{"compound": "Cu diffusion along the Σ7 (0001) twist grain boundary in hcp Ru", "method": "RPBE", "remark": "the same calculation in r2SCAN missed its lab check", "segregation energy, E_seg, with respect to the most stable bulk site in Ru (negative for attraction) [eV]": -0.55}
{"compound": "Hf diffusion along the coincidence interface between Ru (0001) and the Ti-terminated (111) face of TiN", "system": "16:13 heterointerface supercell, azimuthal angle 13.9°, misfit strain of 0.3% and 0.3% accommodated in TiN", "method": "PBEsol", "remark": "the same calculation in r2SCAN missed its lab check; an idealized interface", "segregation energy, E_seg, with respect to the most stable bulk site in Ru (negative for attraction) [eV]": -0.29}